DFT results

When Pd₈Al₂Si in C2/m is calculated with r2SCAN, the mean net atomic charge of Pd from Bader analysis is -0.61 e, the mean net atomic charge of Al from Bader analysis is 1.94 e and the mean net atomic charge of Si from Bader analysis is 1.01 e. When CsPbBiI6 in P312 is calculated with r2SCAN+rVV10, the m*_DOS (electrons) is 2.5 m_e, the conduction band effective density of states N_c at 300 K is 9.9e+19 per cm³, the CB1–CB2 separation is 0.08 eV, the effective mass (holes) is 4.6 m_e, the valence band DOS mass is 5.1 m_e and the valence-band effective DOS at 300 K is 2.9e+20 per cm³. When KZr₂Se₆ in Immm is calculated with r2SCAN+rVV10, the ε_2^inter(3 eV) is 4.1 and the ε_2^inter(5 eV) is 8.8. We ran r2SCAN+rVV10 on RbKSiOSeS in P-1 and found that its ΔH_f is -1.73 eV atom⁻¹. We ran r2SCAN on Ti4InC2Te in P-6m2 and found that its Ti 3d partial density of states at the Fermi level per eV per Ti atom is 0.49, its In 5s partial density of states at the Fermi level per eV per In atom is 0.023, its In 5p partial density of states at the Fermi level per eV per In atom is 0.092, its C 2p partial density of states at the Fermi level per eV per C atom is 0.021, its Te 5s partial density of states at the Fermi level per eV per Te atom is 0.002 and its Te 5p partial density of states at the Fermi level per eV per Te atom is 0.10. When Zr2Co2Si in Cmmm is calculated with r2SCAN, the volume is 16.0 Å³/atom. When Ni2InAs in Pbcm is calculated with r2SCAN, the 3d-projected electron count per Ni site in the occupied bands is 8.9, the occupied Ni 3d band centre relative to E_F is -2.13 eV, the 5s-projected electron count per In site in the occupied bands is 1.3, the occupied In 5s band centre relative to E_F is -5.72 eV, the 5p-projected electron count per In site in the occupied bands is 2.1 and the occupied In 5p band centre relative to E_F is -3.59 eV. When Rb₂NaLiS₂ in Ibam is calculated with r2SCAN+rVV10, the m*_DOS (electrons) is 0.32 m_e, the conduction band effective density of states N_c at 300 K is 4.6e+18 per cm³, the CB1–CB2 separation is 0.61 eV, the effective mass (holes) is 2.1 m_e, the valence band DOS mass is 3.2 m_e and the valence-band effective DOS at 300 K is 1.4e+20 per cm³.